Formula & Symmetry & Functional & K$_{0}$ [GPa] \\
\hline
Zr2CO & C2/c & r²SCAN & 212 \\
Tb$_{2}$RhIr & Fm$\bar{3}$m, No. 225 & r²SCAN & 131 \\
WSi & P4/nmm, No. 129 & r²SCAN & 257 \\
GdY$_{2}$Ni$_{9}$ & R$\bar{3}$m, No. 166 & r²SCAN & 144 \\
VO(SeO$_{3}$) & P2$_{1}$/c, No. 14 & r²SCAN+U & 61 \\
SrPrCo4P4 & P4/mmm & r²SCAN & 102 \\
Cu$_{11}$V$_{6}$O$_{26}$ & P$\bar{1}$, No. 2 & r²SCAN+U & 79 \\
Cu2BeSiTe4 & I-4 & r²SCAN+rVV10 & 62 \\
MnPdGe & P$\bar{6}$2m, No. 189 & r²SCAN & 119 \\
Co$_{2}$NiGe$_{2}$ & Pmma, No. 51 & r²SCAN & 191 \\
Y$_{6}$CN$_{2}$ & C2/m, No. 12 & r²SCAN & 79 \\
Sr$_{2}$AlNbO$_{6}$ & Fm$\bar{3}$m, No. 225 & r²SCAN & 184 \\